At the r2SCAN+U level, RhNiF8 (P-1) shows an atomic volume of 12.2 Å³/atom.
At the r2SCAN meta-GGA level, ZnRbSb (P4/nmm) shows an atomic volume of 31.1 Å³/atom.
According to vdW-DF3-opt2, AgAu3S2 (R-3m) has a mass density of 9.13 g/cm³.
According to PBE+U, Fe2BiCsO5 (P2/c) has an atomic volume of 16.3 Å³/atom.